{"formula": "rutile tin dioxide", "sg": "P4₂/mnm, no. 136", "case": "pair made of Ga replacing Sn and the H interstitial, charge state 0", "xc": "r2SCAN", "q_Bader(Sn) for one atom 3.3 Å from the defect center [e]": 2.57, "q_Bader(O) averaged over 2 atoms 3.4 Å from the defect center [e]": -1.30, "q_Bader(Sn) for one atom 3.9 Å from the defect center [e]": 2.58, "q_Bader(O) for one atom 3.9 Å from the defect center [e]": -1.29}